Computed values

TiAuAl (F4̄3m, No. 216) by DFT (PBEsol) => B0 130 GPa
ordered Cs₁.₅Rb₀.₅Te (P4̄m2, No. 115), neutral Cs vacancy (site 2 of 3), 24-atom cell, from the pure elements by DFT (PBEsol) => defect formation energy 2.58 eV